Simulation summary

When C4H12Br4CuN2 [C2/c] (at 12 GPa) is calculated with HSE06+D3, the largest atomic spin magnetic moment is 0.512 Bohr magnetons.
We ran rVV10 on Mo2NbVSe8 [Pmm2] and found that its volume per atom is 22 Å³ per atom.
We ran HSE06 on fergusonite yttrium orthoniobate [C2/c] and found that its conduction-band effective mass is 1.28 m_0.
We ran SevenNet-l3i5 (machine-learned potential) on PdGe3P4 [I-42m] and found that its elastic stiffness c44 is 16.54 GPa, its Poisson's ratio (Hill) is 0.408, its speed of sound (longitudinal, polycrystalline) is 4.717 km/s, its polycrystalline shear wave velocity is 1.856 km/s and its elastic Debye temperature θ_D is 227.8 K.